Computed values

the reaction Ir(acac)(CO)2* → Ir(CH3C(O)CC(CH3)O)(CO)2* + H* on Ir(111) precovered with 11.2 Al per nm², 1.61 nm² cell, acac: acetylacetonate by harmonic transition-state theory on r²SCAN+rVV10//rev-vdW-DF2 (remark: the same calculation in rev-vdW-DF2 missed its lab check on clean surfaces' barriers; the surface itself rearranges; a bond is so stretched that an adsorbate may be little more than its pieces; the layer rearranges into a higher form than its reference, and a lower one may exist; it may split as it lands; the barrier may be far too high, as the path may not begin at the reactant's lowest pose; the search may have missed a lower arrangement of the layer; the barrier may be too low, as DFT didn't follow the whole path; may be too fast, as any rise to the separated fragments isn't counted) → log10 of the forward rate constant in s⁻¹ at 200 °C -0.1, log10 of the forward rate constant in s⁻¹ at 300 °C 2.0, log10 of the forward rate constant in s⁻¹ at 400 °C 3.6
p(2×1)-O/Mo(110) (0.5 ML, threefold hollow), Cl atom (bonded to W; Cl-W 2.27 Å; one of 2 alike) of intact adsorbed WCl5, adsorbed at a surface density of 0.89 × 10¹⁴ per cm² by r²SCAN ΔSCF on r²SCAN+rVV10 geometries (remark: not checked against measurements; partly dissociated, with a bond stretched by over 18%; at best metastable, as a reacted form is lower; may include a change of magnetic state) → ΔBE(Cl 2p3/2) vs. Cl bonded to H in HCl(g) (adsorbate-free surface work function Φ added) -4.38 eV, Cl 2p3/2 BE shift due to final-state effects, referenced to Cl bound to H in HCl vapor (WF of the adsorbate-free surface added to the BE) -4.10 eV